Calculated properties

| Compound | Space group | Case | Method | Remark | Result |
|---|---|---|---|---|---|
| PtRuNi2Al4 | No. 38 | - | GGA-PBEsol | - | density of electronic states g(E) within roughly 0.2 eV on either side of the Fermi level 0.430 states/eV per atom |
| HoOF | No. 166 | - | GGA-PBEsol | - | net spin moment 1.3 Bohr magnetons per atom |
| W4CuAgGa2 | No. 6 | +3% (001) biaxial strain, out-of-plane dimension fixed | r²SCAN | - | density of electronic states g(E) within roughly 0.2 eV on either side of the Fermi level 0.386 states/eV per atom; mean in-plane stress (negative in compression) 11.06 GPa |
| NiZn2O4 | No. 74 | -2.25% biaxial strain parallel to (010) | r²SCAN | - | V/N 10 Å^3/atom |
| WSi3C4 | No. 160 | - | LDA | - | density of electronic states g(E) within roughly 0.2 eV on either side of the Fermi level 0.215 states/eV per atom |
| ordered AuInS1.5Te0.5 | No. 5 | - | AM05 | - | formation energy per atom -0.2 eV/atom |
| HfSn4S4Se6 | No. 156 | +1% biaxial strain parallel to (0001) | HSE06+D3(BJ) | - | calculated direct band gap 1.708 eV; median energy of optical transitions 5.433 eV |
| ordered Ga0.125Al0.875P0.25As0.75 | No. 6 | - | LDA | doubtful: it includes the strain energy of another functional's geometry | formation energy per atom -0.5 eV/atom |
| ordered MgGeP0.5Sb1.5 | No. 5 | - | r²SCAN | - | V/N 29 Å^3/atom |
| ordered CuIn0.5Al0.5Se2 | No. 39 | - | HSE | - | calculated bandgap 0.7 eV |
| La2Rh4FeP3 | No. 115 | - | PET-OMat-S (machine-learned potential) | - | formation energy per atom -1.0 eV/atom |
| C2Cl4N3P | No. 63 | - | HSE06+D3 | - | calculated bandgap 5.0 eV |
| Ru3Ni2Co2 | C2/m | - | PBEsol+DMFT | - | calculated bandgap 0.0 eV |
| SrRuO3 | No. 62 | - | r²SCAN | - | density of electronic states g(E) within roughly 0.4 eV on either side of the Fermi level 0.836 states/eV per atom |
| Ta2P3 | No. 12 | - | r²SCAN | - | calculated density 8.572 g/cm^3; average distance from each atom to its closest neighbor 2.445 Å; a-axis length 13.20 Å; unit-cell edge length b 3.397 Å; cell length c 9.553 Å; lattice angle β of the conventional cell 124.6 deg |
| HfFe4Zr | F-43m | -1% uniaxial strain along [001] | GAM | - | density of electronic states g(E) within roughly 0.2 eV on either side of the Fermi level 0.552 states/eV per atom; spin polarization near EF 0.13 %; maximum local spin moment 2.201 μB |